First-principles data

1. Hf6SnBi2 (P-62m): PET-OMat-S (machine-learned potential) shear modulus (VRH average) 29.53 GPa, VRH Young's modulus 81.09 GPa, second-order elastic constant C11 146.3 GPa, second-order elastic constant C12 97.57 GPa, second-order elastic constant C13 89.88 GPa, second-order elastic constant C33 119.5 GPa